RhCoMnSi [F-43m, no. 216] by r2SCAN => bulk modulus 223 GPa
MnTi3 [Fm-3m, no. 225] by r2SCAN => bulk modulus 90 GPa